Calculated properties

With r²SCAN, we obtain for ScMg14In intermetallic (space group P4/mmm) a resistivity times mean free path along worst axis of 13.4 ×10⁻¹⁶ Ω m².